Calculated properties

[HSE06] W2Ru3Ni in Cm, #8, -2.4% (100) biaxial strain: atomic volume = 13.6 Å³/atom
[revTPSS] Ti2Rh in I4/mmm, #139, +3% uniaxial strain parallel to [001]: density of states N(E) averaged over approximately EF ± 0.2 eV = 0.459 states/eV per atom, avg. Fermi velocity vF = 4.229 10⁵ m/s
[MACE-MPA-0+D3(BJ) (machine-learned potential)] Cu2ZnI4 in Fmm2: shear modulus (VRH average) = 11.85 GPa, isotropic Young's modulus in the Voigt–Reuss–Hill (VRH) scheme = 30.71 GPa, elastic modulus C11 = 33.53 GPa, elastic modulus C12 = 20.92 GPa, elastic modulus C13 = 20.20 GPa, elastic modulus C33 = 35.60 GPa
[SCAN+rVV10] CuAl3P2S2 in P-4m2, #115: direction-averaged hole mass mh (harmonic mean) = 0.785 m_0
[SevenNet-0 (machine-learned potential)] ScPtCo2 in P4/mmm (remark: doubtful: it relaxed to a cell whose proportions differ from the given one's by over 8%): bulk modulus = 146 GPa
[HSE06] K4Au4SnGe in C2, #5: calculated VBM–CBM gap = 0.00 eV
[r2SCAN] Hf2RuPt in Pmmm: atomic volume = 17.5 Å³/atom
[r2SCAN] Pd6Co in C2/m, #12, lattice parameters set to Pd6Pt values: average nearest-neighbor distance = 2.721 Å, mean distance between the cobalt site and the 12 closest atoms = 2.745 Å
[BLYP] Cu2Au6In in Immm, #71 (remark: doubtful: it includes the strain energy of another functional's geometry): heat of formation = 0.04 eV per atom
[HSE06] Pt5InGe in P4/mmm, #123, +1.5% (001) biaxial strain: calculated VBM–CBM gap = 0.00 eV
[r2SCAN] W5MoN6 in P3m1, #156, +1% (0001) biaxial strain: lattice parameter a = 2.935 Å, lattice parameter c = 19.04 Å, mass density = 12.85 g cm⁻³, average nearest-neighbor distance = 1.983 Å, minimum distance from N to its nearest neighbors = 1.967 Å, longest N–X distance (X = first-shell neighbor) = 2.078 Å
[LDA] Zr2PdMn3Al2 in P3m1, #156, NM calculation: density of states N(E) averaged over approximately EF ± 0.2 eV = 1.116 states/eV per atom
[LDA] Pt2Cu3 in I4/mmm, #139: density of states N(E) averaged over approximately EF ± 0.2 eV = 0.510 states/eV per atom
[r²SCAN+rVV10] TaMoCo5Cu in P4/mmm, #123: heat of formation = 0.08 eV per atom
[HSE06] BaMn2PBi in I4mm, #107 (remark: not the ground state): magnetic moment = 1.63 Bohr magnetons per atom
[mBJ] Ag2ZnAl2S5 in Cm, #8: calculated lowest direct bandgap = 2.323 eV
[PBEsol] Pd5Cd in C2/m, #12 (remark: without LO-TO splitting): maximum zone-center phonon frequency (no LO-TO splitting) = 221 cm^-1
[GFN1-xTB (tight binding)] SnSi5 in R32, #155, lattice parameters set to GeSi5 values: shear modulus (VRH average) = 38.81 GPa, isotropic Young's modulus in the Voigt–Reuss–Hill (VRH) scheme = 102.6 GPa, elastic modulus C11 = 153.4 GPa, elastic modulus C12 = 70.89 GPa, elastic modulus C13 = 58.58 GPa, elastic modulus C33 = 179.7 GPa
[r²SCAN+rVV10] Al3B4Sb5As2 in Imm2: density of states N(E) averaged over approximately EF ± 0.4 eV = 0.059 states/eV per atom
[MACE-MPA-0 (machine-learned potential)] Sc6Ga2N in Fm-3m, #225: bulk modulus = 78 GPa
[HSE06] CsPdO6I in P312, #149: calculated lowest direct bandgap = 3.162 eV
[TASK] PbH3Cl in Cmc21, #36: calculated VBM–CBM gap = 5.10 eV
[r2SCAN] Y2SeO6 in I-42m, #121 (remark: doubtful: two programs disagree under PBEsol): direction-averaged hole mass mh (harmonic mean) = 1.891 m_0
[MACE-MPA-0 (machine-learned potential)] Th4N2Sb2SO in C222, #21: heat of formation = -1.75 eV per atom
[PBEsol] H8Ni3P2O12 in P21/c, #14: shear modulus (VRH average) = 45.96 GPa, isotropic Young's modulus in the Voigt–Reuss–Hill (VRH) scheme = 118.4 GPa, maximum local spin moment = 1.619 Bohr magnetons, isotropic Poisson ratio (VRH) = 0.288, aggregate compressional wave velocity VP = 6.554 km s⁻¹, polycrystalline shear wave velocity = 3.576 km s⁻¹
[MACE-MPA-0 (machine-learned potential)] ReAu3Cu in C2/c, -3% biaxial strain in the (100) plane (remark: doubtful: the cells may differ in a second way, such as a distortion that only some of them made, so their differences needn't come from the stated change): atomic volume = 16.1 Å³/atom
[LDA] Pb4P5N3 in R3: density of states N(E) averaged over approximately EF ± 0.4 eV = 0.351 states/eV per atom
[HSE06+D3(BJ)] C12H10Cl2ZnN2O4 in P-1: atomic volume = 10.5 Å³/atom
[r²SCAN+D3(BJ)] TaMn2S6 in C2/m, #12, magnetic ordering: ferromagnetic: atomic volume = 18.5 Å³/atom
[PET-OMat-S (machine-learned potential)] CsCl-type AgSc, -1% (001) biaxial strain: strain energy per atom = 0.607 meV/atom, half-trace of the in-plane stress tensor (compression negative) = -0.471 GPa
[PBEsol+D3] Rb2MgCdF6 in Fm-3m, #225: shear modulus (VRH average) = 33.78 GPa, isotropic Young's modulus in the Voigt–Reuss–Hill (VRH) scheme = 87.03 GPa, elastic modulus C11 = 126.5 GPa, elastic modulus C12 = 39.45 GPa, elastic modulus C44 = 28.50 GPa
[PBEsol] HfZrMo4O16 in C2/m, +2% uniaxial strain along [100] (remark: doubtful): electron band mass = 0.90 m_0